r²SCAN gives Nb<sub>2</sub>V<sub>3</sub>Pt (P6<sub>3</sub>/mmc, no. 194) an unscreened Drude ħω_p of 3.10 eV, an unscreened plasma energy (minimum over polarisation directions) of 2.80 eV, a lowest plasmon energy of 9.66 eV, an absorptance averaged over the solar spectrum in the opaque limit of 38 %, a T<sub>vis</sub> of a 10 nm film of 14 % and a spectral width of the hyperbolic regime of 0.00 eV.

r²SCAN predicts that LaCu<sub>2</sub>GaSi (I4mm, no. 107) has an unscreened Drude ħω_p of 5.45 eV, an unscreened plasma energy (minimum over polarisation directions) of 5.13 eV, a lowest plasmon energy of 14.11 eV, a localized surface plasmon resonance quality factor −ε<sub>1</sub>/ε<sub>2</sub> at 633 nm of 0.11, an absorptance averaged over the solar spectrum in the opaque limit of 44 % and a T<sub>vis</sub> of a 10 nm film of 32 %.